Computed values

Within LDA, CoPdGe2 in Pmc2_1, No. 26 (superlattice with 1/1 periodicity) is found to have a calculated band gap of 0.00 eV.
GePoTe in P2_1/m, No. 11 was studied in rev-vdW-DF2, where its formation energy equals 0.05 eV per atom.
Within MS0, TiAu5 in Cmmm, No. 65 (remark: doubtful: it includes the strain energy of another functional's geometry) is found to have a formation energy of -0.27 eV per atom.
Within LDA, MnCoZn2 in P4/mmm (remark: doubtful: it includes the strain energy of another functional's geometry) is found to have a formation energy of 0.06 eV per atom.
Within PET-OMAD-S (machine-learned potential), Hg2BiSbAs2 in Pc, No. 7 (superlattice with 2/2 periodicity) is found to have a shear modulus (Hill average) of 9.14 GPa, a Young's modulus (Hill average) of 23.88 GPa, a Poisson's ratio (Hill average) of 0.306, a longitudinal speed of sound in a polycrystal of 1.894 km/s, a transverse speed of sound in a polycrystal of 1.001 km/s and an elastic Debye temperature of 111.4 K.
V5Pt in Cmmm was studied in LDA (remark: doubtful: it includes the strain energy of another functional's geometry), where its formation energy equals -0.27 eV per atom.
NbNiGe in Pnma was studied in optB88-vdW (remark: doubtful: it includes the strain energy of another functional's geometry), where its formation energy equals -0.42 eV per atom.
Ti2TaWMo2Co2 in Pmm2 (2 + 2 superlattice) was studied in PBEsol, where its mean distance from Ta to its 14 nearest neighbours equals 2.850 Å.